{"formula": "CsCuO2", "sg": "Cmcm", "xc": "HSE06", "ε_inf": 3.42, "frequency of the lowest Γ-point optical mode [1/cm]": 51, "highest optical phonon frequency for q → 0 including the nonanalytic term [1/cm]": 726}
{"formula": "potassium lutetium sulfide", "sg": "R-3m", "xc": "r²SCAN", "ε_inf": 4.53, "wavenumber of the softest optical phonon [1/cm]": 101, "frequency of the highest phonon mode [1/cm]": 303}
{"formula": "SnP2O7", "sg": "R-3", "xc": "r²SCAN", "ε_inf": 2.58}
{"formula": "K2UZrO6", "sg": "Fm-3m", "xc": "PBEsol", "ε_inf": 5.03, "frequency of the lowest Γ-point optical mode [1/cm]": 69, "highest optical phonon frequency for q → 0 including the nonanalytic term [1/cm]": 828, "maximum principal-axis Born charge Z* for Zr [e]": 7.35, "largest principal refractive index": 2.24}